DFT results

Task: estimate the r2SCAN+rVV10//rev-vdW-DF2 result for RuCl2(CO)3 on Si/Ru(0001) at an Si precoverage of 11.8 atoms/nm² (1.02 nm² cell) (remark: the same calculation in rev-vdW-DF2 missed its lab check on clean surfaces; the surface itself rearranges; an adsorbed state may be short-lived; it may split as it lands; the layer has a lower arrangement that the search missed).
Answer: adsorption energy (negative if bound) -4.06 eV and change in adsorption energy from the clean surface (positive if weaker) 1.31 eV

Task: estimate the rev-vdW-DF2 result for Ir(100) with adsorbed CH3CCH (remark: this method missed its lab check).
Answer: adsorption energy (negative if bound) -3.70 eV and formation energy (against CH4(g) and H2(g)) 1.14 eV